Simulation summary

formula; symmetry; theory; enthalpy of formation [eV/atom]
FeBa₂B₂O₆; No. 14; PBE+U; -2.87